Formula	Symmetry	Case	Functional	Local spin population from Voronoi analysis [electrons]
4H-SiC	P63mc	Sc on Si's site next to interstitial C, 4H polytype, charge -2, spin 1/2, on the quasi-cubic site of Si, about Cs symmetry, nucleus: Si with 4 C at 1.86 to 1.89 Å, 4.41 Å from the atom with the most spin, mean of 2 alike	r²SCAN on HSE06 geometries	0.010
monoclinic hafnium oxide	P21/c	Zr–Ta complex (Zr_Hf–Ta_Hf), charge -1, spin 1, about C1 symmetry, nucleus: Zr with 7 O at 2.06 to 2.29 Å, part of the defect, 3.33 Å from the atom with the most spin	DD-PBE0 on HSE06 geometries	0.066